DFT results

B3LYP-D4/C-PCM with no outer waters predicts that Fe(H2P2O7)(H2O)4⁺ (aq) (octahedral, sextet, ligand bound by 2 phosphoryl O, protonated at phosphoryl O ×2; ligand, in any protonation state: pyrophosphate) has a shortest bond length from Fe to the ligand's phosphoryl O of 1.956 Å, a longest bond length from Fe to the ligand's phosphoryl O of 1.962 Å, a shortest Fe–O_w bond distance of 2.071 Å and a longest Fe–OH2 bond length of 2.092 Å.